| formula | symmetry | system | method | lowest stable charge [e] |
|---|---|---|---|---|
| Al₄Sb₃As | P4̄3m | Ta atom occupying an Al lattice site, an ordered alloy | r²SCAN+rVV10 with HSE06 band edges | 0.00 |